DFT results

- K2Ta2O5 [P42/mmc]: r2SCAN meta-GGA shear modulus 105 GPa, Young's modulus 262 GPa
- MgGa2SnN4 [I-42m]: r2SCAN meta-GGA shear modulus 84 GPa, Young's modulus 215 GPa
- dimanganese nitride [P42/mnm]: r2SCAN meta-GGA shear modulus 68 GPa, Young's modulus 171 GPa
- defect-spinel aluminium sulfide: r2SCAN meta-GGA shear modulus 45 GPa, Young's modulus 113 GPa
- Sc2S3 [C2/m]: r2SCAN meta-GGA shear modulus 37 GPa, Young's modulus 93 GPa
- WRe2C [P63/mmc]: r2SCAN meta-GGA shear modulus 162 GPa, Young's modulus 424 GPa
- La2Si7C5N4F2 [Cmc21]: r2SCAN meta-GGA shear modulus 122 GPa, Young's modulus 300 GPa
- C16H20B2N2 [P-1]: r2SCAN+D4 shear modulus 4 GPa, Young's modulus 10 GPa
- In4Se2S3 [P-3m1]: GGA-PBEsol shear modulus 14 GPa, Young's modulus 37 GPa
- δ-hafnium mononitride: r2SCAN meta-GGA shear modulus 164 GPa, Young's modulus 413 GPa; vs experiment: shear modulus 202 GPa (cubic), Young's modulus 420 GPa (ceramic, 298 K, 5% porosity)
- silicon dioxide [P42/nmc]: r2SCAN meta-GGA shear modulus 80 GPa, Young's modulus 212 GPa; vs experiment: SiO2 (amorphous, fused silica): Young's modulus 72 GPa (298 K); SiO2 (amorphous, vitreous silica): shear modulus 31.3 GPa (298 K, under 100 ppm water)
- Gd2Mn2O7 [Fd-3m]: r2SCAN meta-GGA shear modulus 115 GPa, Young's modulus 290 GPa
- KNaPbCd3O6 [P3112]: r2SCAN meta-GGA shear modulus 48 GPa, Young's modulus 125 GPa
- Ge2SiO6 [P42/mnm]: r2SCAN meta-GGA shear modulus 171 GPa, Young's modulus 423 GPa
- LaScPd2BiSb [P-4m2]: r2SCAN meta-GGA shear modulus 40 GPa, Young's modulus 104 GPa
- Mg4NiO5 [I4/mmm]: r2SCAN+U shear modulus 129 GPa, Young's modulus 310 GPa
- cadmium thioaluminate [Cmcm]: r2SCAN meta-GGA shear modulus 14 GPa, Young's modulus 37 GPa
- TeSe2 [C2]: r2SCAN+rVV10 shear modulus 13 GPa, Young's modulus 34 GPa
- In6WO12 [R-3]: r2SCAN meta-GGA shear modulus 70 GPa, Young's modulus 184 GPa
- YCuO2 [P2/c]: r2SCAN meta-GGA shear modulus 47 GPa, Young's modulus 125 GPa
- SnNbS2 [P63/mmc]: r2SCAN+rVV10 shear modulus 33 GPa, Young's modulus 86 GPa
- CoFe3IrS13 [P21]: r2SCAN meta-GGA shear modulus 47 GPa, Young's modulus 111 GPa
- dihafnium nitride [P-3m1]: r2SCAN meta-GGA shear modulus 111 GPa, Young's modulus 279 GPa
- YHg2 [P-62m]: GGA-PBEsol shear modulus 41 GPa, Young's modulus 104 GPa
- PdPt2S3 [Pmmm]: r2SCAN meta-GGA shear modulus 30 GPa, Young's modulus 85 GPa
- ordered Ta1.5Nb0.5V3Ge [P3m1]: r2SCAN meta-GGA shear modulus 70 GPa, Young's modulus 187 GPa
- Ti2ReSi [Ama2]: GGA-PBEsol shear modulus 98 GPa, Young's modulus 255 GPa
- La5Mo2O12 [C2]: r2SCAN+U shear modulus 51 GPa, Young's modulus 135 GPa
- CsMn3AuTe4 [Ima2]: r2SCAN+rVV10 shear modulus 10 GPa, Young's modulus 26 GPa
- Zr2H [Pn-3m]: GGA-PBEsol shear modulus 27 GPa, Young's modulus 74 GPa
- rhodium diphosphide [Pbca]: r2SCAN meta-GGA shear modulus 121 GPa, Young's modulus 296 GPa
- HfTa2Nb4 [I4/mmm]: r2SCAN meta-GGA shear modulus 36 GPa, Young's modulus 99 GPa